Simulation summary

Formula & Space group & System & Theory & Remark & Result \\
\hline
SrYAuS$_3$ & Cmcm & - & r2SCAN+SOC & - & volume 23 Å³/atom \\
Zn3STe2 & Imm2 & - & PET-MAD-S 1.6 (machine-learned potential) & - & bulk modulus 54 GPa \\
Li$_2$Cu & P4/mmm & on the lattice of Ag2Cu & r²SCAN & - & c-axis resistivity–mean free path product 13.77 10⁻¹⁶ Ω m² \\
sodium fluorotitanate & P-31m & - & PET-MAD-S 1.6 (machine-learned potential) & - & E$_f$ -3.5 eV atom⁻¹ \\
ZrSi$_5$C$_6$ & R3 & - & r²SCAN & - & electron effective mass 0.47 mₑ \\
Ta2AsP & R3m & - & MACE-MPA-0 (machine-learned potential) & - & Hill shear modulus 91.52 GPa; aggregate Young's modulus Y (VRH) 235.5 GPa; elastic stiffness coefficient c$_{11}$ 276.5 GPa; elastic stiffness coefficient c$_{12}$ 103.1 GPa; elastic stiffness coefficient c$_{13}$ 156.3 GPa; elastic stiffness coefficient c$_{33}$ 280.8 GPa \\
RhCuTe$_4$ & P2/m & at 2 GPa & HSE06 & - & calculated bandgap energy 0.0 eV \\
LaPd$_4$Zn & Cmmm & -4.5% biaxial strain in the (100) plane, other dimensions held & HISS & - & frequency of the lowest Γ-point optical mode (negative values denote imaginary frequencies) 41.61 cm⁻¹ \\
SrYAu$_2$Ga$_2$ & P-3m1 & - & r²SCAN & - & N(E) within ~0.2 eV of E$_F$ 0.470 states/eV per atom; Drude plasma energy ħω_p averaged over directions 4.153 eV; basal-plane Drude plasma energy ħω_p 4.488 eV; Drude plasma energy ħω_p along the c axis 3.384 eV; orientation-averaged ρλ product 17.37 10⁻¹⁶ Ω m²; in-plane ρ$_0$ × λ (⊥ c) 15.94 10⁻¹⁶ Ω m² \\
CaNb$_2$Pt$_2$ & I4/mmm & - & r²SCAN & - & N(E) within ~0.2 eV of E$_F$ 0.860 states/eV per atom \\
ordered SnS$_{0.5}$Se$_{1.5}$ & Pm & - & rVV10 & without LO-TO splitting & maximum zone-center phonon frequency (no LO-TO splitting) 267 cm⁻¹ \\
Sr3In4O9 & R32 & - & PBEsol+D3 & doubtful & m$_h$* (harmonic average over directions) 1.984 mₑ \\
Zn$_4$InGaO$_7$ & P6$_3$/mmc & -3.6% biaxial strain in the (11-20) plane & PBE0 & - & calculated min. direct gap 3.532 eV \\
BaRh$_2$GeAs & I4mm & -1.5% biaxial strain in the (001) plane & r2SCAN+SOC & - & volume 21 Å³/atom \\
Cs2ThBr5I & I4mm & -1.6% uniaxial strain along [100] & r²SCAN & without LO-TO splitting & maximum zone-center phonon frequency (no LO-TO splitting) 190 cm⁻¹ \\
Ti4GeC2P & P-6m2 & - & PBEsol & - & volume 13 Å³/atom \\